Calculated properties

PBEsol on HSE06 geometries gives a vacancy of B next to a vacancy of N in h-BN in P63/mmc (at the measured lattice, charge -1, spin 1/2, about C2v symmetry, nucleus: B with 3 N at 1.40 to 1.50 Å, 1.4 Å from the atom with the most spin, mean of 2 alike) a ¹¹B Fermi contact term A_iso of 15.3 MHz, a b(¹¹B) (A∥ = a + 2b) of 4.96 MHz, an e²qQ/h for ¹¹B of 3.16 MHz and an integrated spin magnetization in the atom's Voronoi volume of 0.016 electrons.
ωB97M-V//ωB97X-D3(BJ) gives gaseous Fe(CO) (name: carbonyliron) (remark: not checked against measurements; a ground state's spin is unsure; the neutral has a lower form) a vertical ionization energy of 6.32 eV.